* Hf2TiTe6 (space group P-3m1): rVV10 minimum optical phonon frequency ω_min at the Γ point (imaginary modes negative) 18.87 cm⁻¹
* ZrSnO4 (space group Cmmm): DFT (r2SCAN) minimum optical phonon frequency ω_min at the Γ point (imaginary modes negative) 124.0 cm⁻¹, average lattice thermal conductivity at room temperature 29.49 W/mK, directionally averaged lattice thermal conductivity at room temperature without isotope scattering 30.32 W/mK
* Nb2GaC MAX phase (space group P6_3/mmc), biaxially strained by -1.5% in the (0001) plane: MACE-MPA-0 (machine-learned potential) minimum optical phonon frequency ω_min at the Γ point (imaginary modes negative) 76.32 cm⁻¹
* Eu2Rh4AsP3 (space group Amm2): DFT (r2SCAN) minimum optical phonon frequency ω_min at the Γ point (imaginary modes negative) 96.89 cm⁻¹
* AlInWO6 (space group P312), +2% biaxial strain in the (10-10) plane: DFT-PBEsol minimum optical phonon frequency ω_min at the Γ point (imaginary modes negative) 110.6 cm⁻¹, average ε∞ 5.939, n∞ (orientational average) 2.437
* Li2ThBr6 (space group P-31m): BEEF-vdW minimum optical phonon frequency ω_min at the Γ point (imaginary modes negative) -335.8 cm⁻¹
* In3GaN2Sb2 (space group C2/m): PET-OMat-S (machine-learned potential) minimum optical phonon frequency ω_min at the Γ point (imaginary modes negative) -103.7 cm⁻¹
* CsGaH4 (space group F-43m): PBEsol+D3(BJ) minimum optical phonon frequency ω_min at the Γ point (imaginary modes negative) 91.35 cm⁻¹, average ε∞ 2.962, n∞ (orientational average) 1.721, extraordinary minus ordinary refractive index 0.000